pristine (110) facet of Mo, ordered monolayer of the amine C8H19N (R-NH2 → RNH2*, R = octyl), 4.09 molecules per nm², 2 per cell
functional: rev-vdW-DF2
remark: not checked against measurements
reaction energy per molecule (from the uncoated surface and the gas, negative if favourable): -1.64 eV
reaction energy per area (from the uncoated surface and the gas, negative if favourable): -6.7 eV/nm²
work function of the uncoated surface: 4.84 eV

α-cristobalite SiO2(101) with 4.9 single silanols per nm², Mg atom (in H2MgN; bonded to N, and to 2 O of the surface) of the adsorbed product of the step O-Mg(C5H5)* + NH3 → O-Mg(NH2)* + CpH (earlier: MgCp2 binds at O-H and loses Cp as CpH), coverage 0.61 per nm²
functional: r²SCAN+rVV10
remark: the product may have lower forms
bond length Mg-N: 1.90 Å
shortest bond length Mg-O (to the surface): 1.88 Å
longest bond length Mg-O (to the surface): 2.06 Å
height above the adsorbate-free surface's top heavy atom: 0.9 Å